crystal; system; method; remark; result
(2×1)-reconstructed Si(001) slab with the remaining surface sites capped by H atoms; reaction F* + H* → HF(g) (recombinative desorption) at the two atoms of one dimer (Si-F and Si-H), slab area 2.36 nm² per cell; transition-state theory on HSE06-D3(BJ)//r2SCAN+rVV10 with a CCSD(T) cluster correction; "r2SCAN+rVV10 missed its lab check on barriers; the products lie above the transition state; the saddle may be that of another motion"; "common logarithm of the barrier-crossing rate coefficient in s⁻¹ at 400 °C -8.3; common logarithm of the barrier-crossing rate coefficient in s⁻¹ at 600 °C -3.2; common logarithm of the barrier-crossing rate coefficient in s⁻¹ at 800 °C 0.1; common logarithm of the barrier-crossing rate coefficient in s⁻¹ at 1000 °C 2.3"
α-cristobalite SiO2(101) surface with a single-silanol density of 4.9 nm⁻²; "reaction O-SiHCl2* + NH3 → O-SiHCl(NH2)* + HCl (co-reactant's ligand exchange; following O-H* + SiHCl3 → O-SiHCl2* + HCl; the grafted Si is bonded to one O of the surface), periodic surface cell, 1.63 nm²"; transition-state theory on r2SCAN+rVV10; "this method missed its lab check on barriers; the products lie above the transition state"; "log10(k/s⁻¹) from the adsorbed state at 300 °C 7.9; log10(k/s⁻¹) from the adsorbed state at 400 °C 8.6"
Si0.5Ge0.5(100)(2×1) with two H per dimer (one on each atom); "etch step (*Si)2SiF2 + HF(g) + H2O(g) → (*Si)SiF3 + *SiH + H2O(g) (HF breaking the Si-Si back bond, with H2O as the proton's relay; once the site has reacted with 1 HF), Si site, nearest neighbors before the step: F 1.60 Å, F 1.61 Å, Si 2.34 Å, Si 2.35 Å, bond broken: 2.35 Å, cell area: 1.22 nm²"; transition-state theory on r2SCAN+rVV10; "this method missed its lab check on barriers; one random arrangement of the alloy"; "log10(k/s⁻¹) for barrier crossing from the adsorbed state at 25 °C -8.6; log10(k/s⁻¹) for barrier crossing from the adsorbed state at 250 °C -0.3; log10(k/s⁻¹) for barrier crossing from the adsorbed state at 600 °C 4.1"